| Compound | Space group | Method | Static k value |
|---|---|---|---|
| marcasite-type osmium diphosphide | - | r2SCAN | 27.5 |
| PdSiS | Pca21 | r2SCAN+rVV10 | 22.8 |
| LuYCu₂S₄ | P3m1 | r2SCAN | 13.8 |
| ThSe2 | P21/m | r2SCAN | 33.9 |